Relaxed structures from a DFT study of Be on Si's site at the C core of the basal 30° Shockley partial in SiC (P63mc)

They can include metastable forms and reference structures, such as a clean host or a free molecule. Learned potentials proposed many of the starting structures, and made any amorphous part.

The defect in the dipole's cell (BeC448Si447), relaxed in r2SCAN:
896
Lattice="19.1785 -20.1684 -0.681 18.2296 20.1684 0.7312 0 0 12.3107" pbc="T T T"
Si 11.829 0.279 0.039
Si 20.814 -2.199 0.131
C 15.383 -0.33 0.08
C 17.276 -17.957 0.199
Si 20.846 -17.334 0.208
C 20.894 -5.352 0.242
Si 19.102 -4.729 0.227
C 19.048 -2.833 0.155
C 24.431 -2.799 0.185
Si 15.483 -2.219 0.187
Si 26.208 -2.137 0.198
C 15.556 -15.435 0.289
C 20.892 -15.442 0.258
Si 19.119 -14.809 0.266
C 19.143 -12.913 0.294
C 24.502 -12.918 0.321
Si 15.587 -12.289 0.326
Si 20.928 -12.289 0.296
C 15.592 -10.404 0.325
C 20.932 -10.397 0.305
Si 17.369 -9.772 0.303
Si 22.714 -9.761 0.327
C 17.36 -7.879 0.284
C 22.705 -7.859 0.319
Si 15.58 -7.261 0.296
Si 20.917 -7.243 0.285
C 15.557 -5.375 0.267
Si 13.776 -4.755 0.305
Si 24.472 -4.695 0.279
C 13.732 -2.861 0.266
Si 10.222 -2.314 0.314
C 13.807 -12.904 0.364
C 10.257 -10.392 0.424
C 26.288 -10.398 0.388
Si 12.036 -9.775 0.373
C 12.03 -7.892 0.352
Si 10.249 -7.286 0.411
Si 26.284 -7.209 0.394
C 10.241 -5.411 0.411
C 26.28 -5.297 0.36
Si 28.071 -9.764 0.453
C 28.067 -7.852 0.479
Si 8.467 -4.784 0.481
Si 29.896 -4.697 0.546
C 8.462 -2.899 0.509
C 31.675 -5.349 0.599
C 29.942 -2.8 0.606
Si 4.997 -2.182 0.634
Si 8.58 0.292 0.574
C 3.224 -2.848 0.669
Si 31.757 -2.191 0.694
C 5.07 -0.324 0.76
C 31.884 -0.297 0.842
Si 3.351 0.311 0.804
Si 35.427 0.321 0.845
Si 30.146 0.344 0.913
C 3.433 2.204 0.893
Si 7.032 2.817 0.942
C 8.839 2.129 0.986
C 30.205 2.242 1.028
Si 33.745 2.845 0.966
C 7.097 4.711 1.017
Si 5.306 5.346 0.974
Si 7.112 7.866 1.047
Si 28.482 2.97 1.143
Si 10.695 5.301 1.123
Si 32.021 5.374 1.071
C 10.689 7.216 1.127
C 28.493 4.826 1.163
Si 26.711 5.418 1.24
C 26.709 7.295 1.23
Si 12.472 7.855 1.207
Si 28.489 7.902 1.171
C 12.465 9.756 1.217
Si 24.926 10.395 1.224
C 24.927 12.276 1.217
C 24.998 2.251 1.316
C 12.496 4.687 1.258
C 23.182 4.751 1.321
Si 16.076 5.349 1.326
Si 21.404 5.37 1.341
C 16.052 7.245 1.283
C 21.384 7.262 1.308
Si 17.827 7.874 1.304
Si 23.154 7.893 1.283
C 17.818 9.763 1.292
C 23.149 9.772 1.263
Si 14.249 10.39 1.262
Si 19.596 10.396 1.291
C 14.254 12.291 1.283
C 19.603 12.289 1.299
Si 12.473 12.924 1.25
Si 17.828 12.913 1.309
Si 23.156 12.902 1.266
C 17.854 14.803 1.341
C 23.17 14.782 1.297
Si 16.083 15.438 1.342
Si 21.41 15.43 1.337
Si 25.072 0.352 1.437
C 14.335 2.191 1.42
C 19.703 2.215 1.427
Si 12.519 2.791 1.352
Si 17.915 2.836 1.425
Si 23.222 2.863 1.371
C 17.864 4.725 1.357
C 16.136 17.333 1.405
Si 17.927 17.963 1.423
C 23.34 -0.297 1.526
Si 19.802 0.32 1.532
C 18.008 19.858 1.506
C 18.052 -0.322 1.57
Si 14.438 0.3 1.59
C 19.935 -17.958 1.731
Si 18.172 -17.328 1.747
C 16.387 -2.846 1.726
C 21.727 -2.822 1.694
Si 18.145 -2.21 1.682
Si 23.499 -2.181 1.689
C 12.639 -0.35 1.678
C 18.219 -15.439 1.799
Si 16.45 -14.805 1.827
Si 21.796 -14.813 1.805
C 21.82 -12.913 1.834
Si 18.254 -12.29 1.837
C 18.26 -10.401 1.841
Si 20.039 -9.767 1.84
C 14.692 -7.88 1.844
C 20.029 -7.871 1.825
Si 18.246 -7.253 1.816
C 18.222 -5.364 1.778
C 23.58 -5.333 1.82
Si 16.437 -4.739 1.788
Si 21.78 -4.717 1.775
C 27.208 -2.72 1.817
Si 12.814 -2.233 1.793
C 16.473 -12.913 1.856
Si 12.925 -12.276 1.913
Si 23.607 -12.29 1.857
C 12.927 -10.398 1.904
C 23.61 -10.392 1.873
Si 14.702 -9.772 1.866
Si 25.394 -9.756 1.917
C 25.387 -7.844 1.923
Si 12.91 -7.266 1.879
Si 23.596 -7.228 1.863
C 12.887 -5.378 1.859
Si 11.105 -4.756 1.932
Si 27.191 -4.653 1.905
C 11.05 -2.828 1.929
Si 9.364 -9.776 1.971
C 9.36 -7.899 1.956
Si 7.587 -7.278 2.014
Si 28.966 -7.221 2.036
C 7.593 -5.401 2.034
C 28.976 -5.316 2.054
Si 5.832 -4.748 2.096
Si 7.649 -2.252 2.096
Si 29.054 -2.159 2.147
Si 32.583 -4.722 2.163
C 5.869 -2.854 2.152
C 32.636 -2.824 2.232
Si 2.35 -2.205 2.218
C 7.807 -0.361 2.174
Si 34.436 -2.201 2.272
C 2.415 -0.312 2.311
Si 0.67 0.32 2.33
Si 5.997 0.3 2.265
Si 27.637 0.548 2.35
C 34.526 -0.306 2.373
Si 32.767 0.33 2.407
Si 4.346 2.825 2.445
C 29.277 -0.293 2.458
C 6.127 2.186 2.46
C 32.85 2.219 2.5
C 4.397 4.719 2.499
Si 9.776 2.736 2.618
Si 31.096 2.861 2.569
C 9.791 4.652 2.628
C 31.128 4.75 2.616
Si 8.002 5.323 2.569
C 8.01 7.233 2.594
C 27.621 2.367 2.706
Si 29.373 5.417 2.695
C 29.378 7.294 2.702
Si 9.793 7.856 2.657
C 9.788 9.761 2.682
Si 11.57 10.395 2.747
Si 25.852 2.916 2.825
C 25.828 4.789 2.797
Si 13.394 5.331 2.799
Si 24.055 5.394 2.844
C 13.375 7.233 2.761
C 18.72 7.253 2.849
C 24.044 7.279 2.819
Si 15.154 7.866 2.811
Si 20.493 7.881 2.845
Si 25.818 7.9 2.775
C 15.144 9.759 2.807
C 20.485 9.767 2.828
C 25.815 9.774 2.755
Si 16.925 10.393 2.829
Si 22.261 10.398 2.807
C 11.57 12.303 2.774
C 16.932 12.29 2.843
C 22.266 12.285 2.808
Si 15.153 12.915 2.832
Si 20.495 12.912 2.838
C 11.604 2.14 2.893
C 22.355 2.229 2.93
Si 15.236 2.824 2.947
C 15.189 4.714 2.866
C 20.526 4.734 2.892
Si 18.744 5.359 2.889
C 15.18 14.808 2.865
C 20.516 14.799 2.87
Si 18.75 15.435 2.89
C 26.054 -0.247 2.991
Si 22.443 0.334 3.045
C 17.034 2.205 2.973
Si 20.575 2.846 2.951
C 18.797 17.328 2.951
C 15.393 -0.334 3.122
C 20.695 -0.312 3.091
Si 17.142 0.31 3.083
C 19.045 -2.833 3.236
Si 15.484 -2.222 3.25
Si 20.811 -2.199 3.211
C 17.275 -17.956 3.277
Si 20.84 -17.331 3.282
C 20.89 -15.44 3.335
Si 19.117 -14.809 3.343
C 15.558 -5.375 3.341
C 20.893 -5.352 3.321
Si 19.101 -4.729 3.306
C 13.733 -2.865 3.32
C 24.447 -2.786 3.262
Si 26.236 -2.117 3.281
Si 11.783 0.259 3.285
C 15.556 -15.434 3.366
C 13.808 -12.904 3.441
C 19.142 -12.913 3.372
C 24.501 -12.919 3.398
Si 15.587 -12.289 3.402
Si 20.927 -12.289 3.373
C 15.593 -10.404 3.399
C 20.932 -10.397 3.383
Si 12.036 -9.775 3.449
Si 17.369 -9.772 3.38
Si 22.714 -9.761 3.405
C 12.031 -7.893 3.429
C 17.36 -7.879 3.36
C 22.704 -7.86 3.397
Si 15.58 -7.261 3.373
Si 20.916 -7.244 3.363
C 26.282 -5.297 3.436
Si 13.777 -4.757 3.376
Si 24.478 -4.689 3.356
C 10.257 -10.391 3.502
C 26.288 -10.398 3.466
Si 28.071 -9.764 3.531
Si 10.25 -7.288 3.479
Si 26.285 -7.209 3.471
C 10.243 -5.416 3.481
C 28.067 -7.852 3.557
Si 8.471 -4.79 3.571
Si 29.895 -4.699 3.629
C 8.467 -2.913 3.625
Si 10.221 -2.314 3.58
C 31.674 -5.349 3.678
C 3.22 -2.845 3.739
C 29.939 -2.802 3.697
Si 4.997 -2.216 3.711
Si 31.752 -2.187 3.779
C 5.08 -0.323 3.803
Si 3.328 0.314 3.849
Si 8.587 0.271 3.822
C 31.866 -0.293 3.939
Si 35.428 0.322 3.925
Si 30.106 0.352 4.009
C 3.43 2.204 3.964
Si 7.034 2.809 4.03
Si 33.745 2.846 4.044
C 10.212 -0.505 4.143
C 8.811 2.143 4.083
C 30.208 2.24 4.112
C 7.084 4.702 4.085
Si 5.301 5.348 4.052
Si 32.022 5.374 4.148
Si 7.112 7.867 4.125
Si 28.477 2.926 4.23
C 28.488 4.801 4.245
Si 10.7 5.302 4.198
C 10.691 7.216 4.203
Si 28.488 7.905 4.249
C 12.503 4.691 4.329
Si 26.714 5.413 4.318
C 26.711 7.292 4.307
Si 12.473 7.855 4.284
C 12.465 9.756 4.295
C 23.15 9.773 4.34
Si 14.249 10.391 4.34
Si 24.926 10.397 4.3
C 24.928 12.279 4.292
Si 12.473 12.924 4.328
Si 23.157 12.906 4.339
C 24.998 2.26 4.39
Si 12.535 2.799 4.422
Si 23.223 2.864 4.446
C 17.863 4.724 4.435
C 23.182 4.752 4.398
Si 16.075 5.348 4.405
Si 21.404 5.371 4.418
C 16.051 7.245 4.361
C 21.384 7.262 4.386
Si 17.827 7.874 4.381
Si 23.154 7.893 4.36
C 17.818 9.763 4.37
Si 19.596 10.396 4.369
C 14.254 12.292 4.361
C 19.603 12.289 4.376
Si 17.828 12.914 4.387
C 17.854 14.803 4.419
C 23.172 14.79 4.366
Si 16.083 15.438 4.419
Si 21.409 15.431 4.41
Si 25.112 0.369 4.498
C 14.355 2.192 4.491
C 19.701 2.214 4.505
Si 17.912 2.834 4.503
C 16.136 17.333 4.483
Si 17.926 17.964 4.501
C 23.361 -0.289 4.586
Si 19.792 0.319 4.612
C 18.006 19.859 4.589
C 12.842 -0.365 4.739
C 18.035 -0.32 4.651
Si 14.531 0.299 4.655
C 19.94 -17.96 4.81
Si 18.174 -17.33 4.825
C 16.376 -2.842 4.804
C 21.731 -2.819 4.769
Si 18.138 -2.209 4.76
Si 23.504 -2.174 4.761
C 18.22 -15.44 4.877
Si 16.45 -14.806 4.905
Si 21.793 -14.811 4.884
C 16.472 -12.912 4.934
C 21.819 -12.912 4.912
Si 18.254 -12.29 4.915
Si 23.608 -12.292 4.935
C 18.259 -10.401 4.919
Si 14.707 -9.778 4.944
Si 20.038 -9.768 4.919
C 14.704 -7.894 4.922
C 20.028 -7.871 4.903
Si 18.244 -7.252 4.894
Si 23.597 -7.228 4.939
C 12.924 -5.419 4.937
C 18.218 -5.363 4.856
C 23.581 -5.333 4.894
Si 16.432 -4.737 4.866
Si 21.782 -4.716 4.851
C 27.199 -2.73 4.899
Si 12.868 -2.26 4.869
Si 12.926 -12.276 4.99
C 12.929 -10.397 4.982
C 23.61 -10.394 4.951
Si 9.366 -9.773 5.049
Si 25.394 -9.756 4.995
C 9.364 -7.893 5.034
C 25.387 -7.844 5
Si 12.929 -7.287 4.956
Si 11.15 -4.838 5.006
Si 27.189 -4.656 4.984
C 11.162 -3.009 5.002
Si 7.587 -7.281 5.093
Si 28.965 -7.223 5.114
C 7.588 -5.408 5.113
C 28.974 -5.319 5.132
Si 5.827 -4.759 5.174
Si 32.585 -4.723 5.24
C 5.842 -2.872 5.232
Si 7.598 -2.251 5.181
Si 29.025 -2.147 5.226
C 32.641 -2.827 5.308
Si 2.358 -2.21 5.297
Si 34.439 -2.201 5.349
C 7.615 -0.357 5.275
C 2.444 -0.314 5.389
Si 0.683 0.318 5.407
Si 5.934 0.309 5.37
C 29.165 -0.262 5.519
C 34.536 -0.306 5.452
Si 32.781 0.331 5.479
C 6.106 2.192 5.537
Si 4.338 2.833 5.523
C 32.854 2.22 5.579
Si 31.101 2.863 5.644
C 4.391 4.723 5.576
Si 8.002 5.314 5.644
Si 9.8 2.746 5.684
C 9.798 4.657 5.703
C 31.13 4.751 5.693
C 8.009 7.226 5.668
Si 9.793 7.852 5.734
C 27.593 2.371 5.78
Si 29.374 5.419 5.764
C 13.374 7.23 5.84
C 29.379 7.295 5.776
C 9.787 9.759 5.76
C 25.816 9.776 5.831
Si 11.57 10.394 5.825
C 10.243 -0.515 5.878
Si 25.838 2.927 5.9
C 15.188 4.713 5.947
C 25.823 4.796 5.877
Si 13.393 5.328 5.88
Si 24.052 5.398 5.921
C 18.721 7.253 5.927
C 24.043 7.281 5.897
Si 15.153 7.865 5.889
Si 20.494 7.882 5.922
Si 25.819 7.901 5.851
C 15.144 9.759 5.885
C 20.486 9.767 5.906
Si 16.925 10.393 5.907
Si 22.262 10.399 5.883
C 11.57 12.302 5.852
C 16.932 12.29 5.92
C 22.268 12.287 5.883
Si 15.154 12.915 5.91
Si 20.496 12.912 5.914
C 15.181 14.807 5.943
C 20.519 14.799 5.946
C 25.947 -0.285 6.047
C 11.637 2.156 5.951
C 22.358 2.229 6.007
Si 15.233 2.824 6.028
Si 20.576 2.845 6.028
C 20.527 4.734 5.969
Si 18.745 5.359 5.966
Si 18.752 15.435 5.967
C 18.802 17.33 6.028
Si 22.454 0.334 6.113
Si 27.591 0.552 6.143
C 17.032 2.206 6.055
C 15.389 -0.33 6.236
C 20.702 -0.312 6.164
Si 11.865 0.267 6.19
Si 17.14 0.311 6.183
C 19.047 -2.833 6.311
C 24.431 -2.799 6.34
Si 15.486 -2.218 6.342
Si 20.813 -2.199 6.287
C 17.279 -17.958 6.357
Si 20.845 -17.334 6.363
C 15.557 -15.436 6.445
C 20.892 -15.443 6.413
Si 19.119 -14.81 6.421
C 19.143 -12.914 6.449
C 17.36 -7.879 6.439
Si 20.917 -7.243 6.44
C 15.559 -5.375 6.423
C 20.894 -5.352 6.397
Si 19.102 -4.728 6.383
Si 24.472 -4.695 6.434
C 13.736 -2.862 6.421
Si 26.208 -2.137 6.353
C 13.808 -12.905 6.52
C 24.503 -12.925 6.476
Si 15.587 -12.289 6.482
Si 20.928 -12.29 6.452
C 15.593 -10.404 6.48
C 20.932 -10.398 6.461
C 26.288 -10.4 6.543
Si 12.037 -9.776 6.528
Si 17.369 -9.773 6.459
Si 22.714 -9.761 6.483
C 12.033 -7.894 6.507
C 22.705 -7.859 6.475
Si 15.581 -7.261 6.452
Si 26.284 -7.209 6.55
C 26.28 -5.297 6.516
Si 13.778 -4.756 6.46
Si 10.246 -2.319 6.474
C 10.258 -10.393 6.579
Si 28.071 -9.765 6.609
C 28.066 -7.853 6.635
Si 10.252 -7.289 6.566
C 10.248 -5.417 6.566
Si 8.478 -4.791 6.637
Si 29.896 -4.698 6.701
C 8.487 -2.912 6.668
Si 8.674 0.251 6.721
C 31.675 -5.349 6.755
C 3.224 -2.851 6.822
C 29.943 -2.8 6.762
Si 5.001 -2.229 6.798
Si 31.757 -2.191 6.849
C 5.083 -0.334 6.908
C 31.884 -0.297 6.998
Si 3.342 0.313 6.951
Si 35.433 0.321 7.007
C 3.435 2.202 7.046
Si 30.146 0.344 7.069
C 8.852 2.116 7.14
Si 7.054 2.79 7.107
Si 33.747 2.844 7.123
Si 5.306 5.338 7.13
C 30.206 2.242 7.184
C 7.093 4.687 7.16
Si 32.021 5.373 7.227
Si 7.112 7.863 7.202
Si 28.482 2.97 7.299
C 28.493 4.826 7.319
Si 10.698 5.301 7.279
C 10.691 7.215 7.281
Si 28.489 7.902 7.326
C 12.497 4.686 7.413
Si 26.712 5.418 7.395
C 16.052 7.245 7.439
C 26.71 7.295 7.385
Si 12.472 7.855 7.362
Si 23.154 7.893 7.438
C 12.465 9.755 7.373
C 17.818 9.763 7.447
C 23.149 9.772 7.418
Si 14.249 10.39 7.418
Si 19.596 10.396 7.446
Si 24.926 10.394 7.378
C 14.254 12.291 7.439
C 24.928 12.275 7.37
Si 12.473 12.924 7.406
Si 23.158 12.901 7.418
C 23.173 14.782 7.446
C 24.998 2.251 7.471
Si 12.523 2.789 7.505
Si 23.222 2.863 7.527
C 17.864 4.725 7.513
C 23.182 4.751 7.476
Si 16.076 5.349 7.482
Si 21.404 5.37 7.497
C 21.384 7.262 7.463
Si 17.827 7.874 7.459
C 19.603 12.289 7.453
Si 17.828 12.913 7.464
C 17.855 14.803 7.497
Si 16.084 15.438 7.497
Si 21.411 15.425 7.49
Si 25.072 0.352 7.592
C 14.338 2.19 7.574
C 19.703 2.215 7.582
Si 17.915 2.836 7.581
C 16.139 17.334 7.562
Si 17.931 17.962 7.579
C 18.052 -0.322 7.728
C 23.34 -0.298 7.681
Si 14.446 0.3 7.749
Si 19.802 0.32 7.689
C 18.023 19.857 7.67
C 21.727 -2.822 7.849
Si 18.145 -2.21 7.838
Si 23.499 -2.181 7.844
C 12.657 -0.351 7.838
C 19.948 -17.962 7.892
Si 18.179 -17.331 7.905
C 18.222 -5.364 7.934
Si 16.437 -4.739 7.944
Si 21.78 -4.717 7.93
C 16.387 -2.845 7.883
C 18.222 -15.442 7.955
Si 16.452 -14.807 7.983
Si 21.8 -14.818 7.962
C 16.474 -12.914 8.012
C 21.822 -12.917 7.989
Si 18.255 -12.291 7.993
Si 23.609 -12.293 8.013
C 18.26 -10.402 7.997
C 23.61 -10.395 8.028
Si 14.703 -9.772 8.021
Si 20.039 -9.768 7.996
C 14.693 -7.881 8
C 20.029 -7.871 7.981
Si 12.912 -7.268 8.034
Si 18.246 -7.253 7.971
Si 23.596 -7.229 8.018
C 12.891 -5.38 8.015
C 23.58 -5.333 7.975
C 27.208 -2.72 7.973
Si 12.822 -2.234 7.952
Si 12.926 -12.277 8.069
C 12.928 -10.399 8.06
Si 9.365 -9.779 8.126
Si 25.394 -9.757 8.072
C 9.363 -7.904 8.111
C 25.387 -7.845 8.078
Si 11.111 -4.761 8.088
Si 27.191 -4.653 8.061
C 11.062 -2.835 8.089
Si 7.59 -7.286 8.169
Si 28.966 -7.222 8.191
C 7.599 -5.413 8.187
C 28.976 -5.316 8.209
Si 5.841 -4.768 8.247
Si 7.667 -2.269 8.246
Si 32.583 -4.722 8.318
C 5.885 -2.883 8.298
Si 29.054 -2.159 8.302
C 7.84 -0.376 8.308
C 32.637 -2.824 8.387
Si 2.362 -2.215 8.377
Si 34.437 -2.201 8.427
Si 6.063 0.288 8.437
C 2.464 -0.322 8.482
C 34.528 -0.306 8.53
Si 0.692 0.319 8.5
Si 27.636 0.549 8.504
C 29.276 -0.293 8.613
Si 32.768 0.329 8.563
C 6.139 2.17 8.617
Si 4.36 2.813 8.604
C 32.851 2.219 8.656
Si 31.097 2.86 8.725
C 4.401 4.709 8.654
Si 8 5.312 8.724
C 8.009 7.226 8.744
Si 9.78 2.735 8.772
C 9.793 4.651 8.781
C 31.129 4.749 8.772
Si 29.373 5.417 8.85
Si 9.792 7.853 8.81
C 9.787 9.759 8.837
C 27.621 2.367 8.862
C 13.375 7.232 8.917
C 29.378 7.294 8.858
Si 25.818 7.9 8.93
C 25.816 9.773 8.91
Si 11.569 10.394 8.903
C 11.57 12.302 8.929
C 11.606 2.139 9.046
Si 25.852 2.916 8.98
C 15.189 4.713 9.022
C 20.526 4.734 9.048
C 25.828 4.789 8.953
Si 13.393 5.331 8.954
Si 18.744 5.359 9.044
Si 24.055 5.394 8.999
C 18.72 7.253 9.005
C 24.044 7.279 8.974
Si 15.154 7.866 8.966
Si 20.493 7.881 9
C 15.144 9.759 8.963
C 20.485 9.767 8.983
Si 16.926 10.393 8.984
Si 22.262 10.397 8.961
C 16.932 12.29 8.998
C 22.267 12.284 8.961
Si 15.154 12.915 8.987
Si 20.495 12.909 8.992
C 15.18 14.808 9.02
C 20.518 14.795 9.023
Si 18.752 15.433 9.045
C 26.054 -0.247 9.146
C 17.033 2.205 9.129
C 22.354 2.229 9.085
Si 15.235 2.824 9.103
Si 20.575 2.846 9.107
C 18.804 17.328 9.107
C 20.695 -0.312 9.247
Si 17.141 0.31 9.243
Si 22.443 0.334 9.201
C 15.39 -0.334 9.286
C 17.278 -17.958 9.432
Si 20.859 -17.339 9.444
C 19.046 -2.833 9.392
C 24.447 -2.786 9.417
Si 15.484 -2.222 9.409
Si 20.811 -2.199 9.367
Si 26.236 -2.117 9.437
Si 11.783 0.258 9.431
C 15.558 -15.435 9.521
C 20.898 -15.447 9.491
Si 19.122 -14.813 9.499
C 19.145 -12.916 9.527
Si 20.929 -12.291 9.529
C 20.932 -10.398 9.538
Si 17.369 -9.773 9.535
C 17.36 -7.879 9.515
Si 15.581 -7.261 9.529
Si 20.917 -7.244 9.518
C 15.559 -5.375 9.498
C 20.893 -5.353 9.476
Si 13.778 -4.757 9.533
Si 19.101 -4.729 9.462
Si 24.478 -4.689 9.511
C 13.734 -2.865 9.481
C 13.809 -12.905 9.597
C 24.501 -12.922 9.553
Si 15.588 -12.289 9.557
C 15.593 -10.404 9.555
C 26.288 -10.399 9.62
Si 12.037 -9.776 9.605
Si 22.714 -9.762 9.56
C 12.032 -7.894 9.584
C 22.704 -7.861 9.552
Si 10.252 -7.29 9.634
Si 26.285 -7.209 9.626
C 10.245 -5.418 9.637
C 26.282 -5.297 9.591
C 10.257 -10.392 9.658
Si 28.071 -9.765 9.686
C 28.067 -7.852 9.712
Si 8.471 -4.8 9.725
Si 10.218 -2.322 9.729
C 31.674 -5.349 9.833
Si 29.895 -4.699 9.784
C 8.467 -2.929 9.778
C 3.224 -2.86 9.896
C 29.938 -2.802 9.852
Si 5.013 -2.257 9.851
Si 31.752 -2.187 9.934
C 5.139 -0.401 9.901
Si 8.585 0.275 9.949
C 31.864 -0.293 10.093
Si 3.392 0.316 10.064
Si 35.432 0.321 10.08
C 3.458 2.196 10.131
Si 30.106 0.352 10.164
C 8.819 2.141 10.235
Si 7.031 2.791 10.222
Si 33.746 2.845 10.199
C 7.088 4.699 10.237
Si 5.306 5.341 10.212
C 10.201 -0.511 10.269
C 30.208 2.24 10.267
Si 32.022 5.373 10.304
Si 7.112 7.864 10.278
Si 28.477 2.926 10.385
C 28.488 4.801 10.4
Si 10.697 5.301 10.353
C 10.69 7.216 10.358
Si 12.472 7.855 10.44
Si 28.488 7.904 10.404
C 24.929 12.275 10.448
C 24.998 2.26 10.545
C 12.501 4.69 10.485
Si 26.714 5.413 10.473
C 16.051 7.244 10.517
C 21.384 7.262 10.541
C 26.711 7.292 10.463
Si 17.827 7.874 10.537
Si 23.154 7.893 10.515
C 12.465 9.755 10.45
C 17.817 9.763 10.525
C 23.149 9.772 10.495
Si 14.249 10.39 10.495
Si 19.596 10.395 10.524
Si 24.927 10.394 10.456
C 14.254 12.291 10.516
C 19.604 12.288 10.531
Si 12.473 12.924 10.483
Si 17.828 12.913 10.542
Si 23.158 12.899 10.495
C 23.174 14.781 10.52
C 14.35 2.192 10.648
Si 12.531 2.799 10.577
Si 23.223 2.864 10.601
C 17.862 4.724 10.591
C 23.182 4.752 10.553
Si 16.074 5.348 10.56
Si 21.404 5.371 10.574
C 17.855 14.803 10.574
Si 16.084 15.437 10.575
Si 21.409 15.418 10.568
C 16.139 17.333 10.638
C 23.361 -0.289 10.742
Si 25.112 0.369 10.653
C 19.7 2.214 10.661
Si 17.912 2.834 10.659
Si 17.93 17.962 10.657
C 18.014 19.857 10.744
C 18.035 -0.32 10.808
Si 14.518 0.3 10.816
Si 19.792 0.319 10.768
C 21.731 -2.819 10.924
Si 18.138 -2.209 10.916
Si 23.504 -2.174 10.916
C 12.816 -0.364 10.903
C 19.945 -17.963 10.965
Si 18.177 -17.331 10.98
C 18.222 -15.441 11.032
Si 21.799 -14.814 11.04
Si 18.244 -7.252 11.049
C 18.218 -5.363 11.012
C 23.581 -5.333 11.05
Si 16.432 -4.737 11.022
Si 21.782 -4.716 11.007
C 16.377 -2.842 10.961
Si 12.861 -2.261 11.028
Si 16.452 -14.807 11.061
C 16.473 -12.913 11.089
C 21.819 -12.913 11.067
Si 12.926 -12.275 11.146
Si 18.255 -12.291 11.07
Si 23.607 -12.292 11.09
C 12.928 -10.397 11.138
C 18.26 -10.402 11.074
C 23.61 -10.393 11.106
Si 14.707 -9.777 11.099
Si 20.039 -9.768 11.073
Si 25.394 -9.757 11.15
C 14.703 -7.893 11.077
C 20.028 -7.871 11.058
Si 12.927 -7.286 11.112
Si 23.597 -7.229 11.094
C 12.921 -5.417 11.093
Si 27.189 -4.656 11.139
C 27.199 -2.73 11.054
Si 9.366 -9.774 11.205
C 9.364 -7.894 11.189
C 25.388 -7.844 11.155
Si 7.586 -7.285 11.249
Si 11.147 -4.836 11.164
C 11.155 -3.003 11.161
Si 28.965 -7.223 11.269
C 7.585 -5.412 11.268
C 28.974 -5.319 11.287
Si 5.82 -4.771 11.335
Si 7.571 -2.251 11.309
C 7.574 -0.372 11.348
Si 32.585 -4.723 11.395
C 5.832 -2.89 11.394
Si 29.024 -2.147 11.381
C 32.641 -2.827 11.462
Si 2.363 -2.213 11.455
Si 34.438 -2.201 11.503
C 2.451 -0.321 11.548
C 34.533 -0.307 11.603
Si 0.688 0.316 11.565
Si 32.779 0.33 11.631
C 29.165 -0.262 11.674
Be 5.946 0.423 11.728
C 6.137 2.218 11.728
C 32.853 2.22 11.733
Si 4.38 2.816 11.697
C 4.394 4.722 11.734
Si 9.791 2.747 11.837
Si 31.101 2.863 11.798
C 31.13 4.751 11.848
Si 7.999 5.317 11.799
C 8.009 7.23 11.823
C 27.592 2.371 11.935
C 9.795 4.659 11.859
Si 29.374 5.419 11.919
C 29.379 7.295 11.932
Si 9.792 7.853 11.888
C 9.788 9.759 11.915
C 10.181 -0.51 12.006
C 25.823 4.796 12.032
Si 13.391 5.328 12.035
C 13.373 7.23 11.995
Si 15.153 7.865 12.044
Si 25.818 7.901 12.007
C 15.143 9.758 12.04
C 25.816 9.776 11.988
Si 11.57 10.395 11.98
Si 22.262 10.398 12.04
C 11.57 12.302 12.007
C 22.268 12.286 12.04
C 11.628 2.161 12.109
Si 25.838 2.927 12.055
C 15.187 4.713 12.102
C 20.527 4.734 12.125
Si 18.745 5.359 12.121
Si 24.052 5.398 12.077
C 18.721 7.253 12.082
C 24.042 7.281 12.052
Si 20.494 7.881 12.078
C 20.486 9.767 12.061
Si 16.925 10.393 12.062
C 16.932 12.289 12.076
Si 15.154 12.915 12.065
Si 20.496 12.91 12.071
C 15.181 14.807 12.097
C 20.518 14.795 12.104
Si 18.752 15.433 12.123
C 25.948 -0.284 12.202
C 17.03 2.205 12.211
C 22.358 2.229 12.162
Si 15.231 2.824 12.184
Si 20.577 2.845 12.184
C 18.804 17.328 12.184
C 20.703 -0.312 12.319
Si 17.137 0.311 12.337
Si 22.455 0.335 12.268
Si 27.591 0.552 12.298
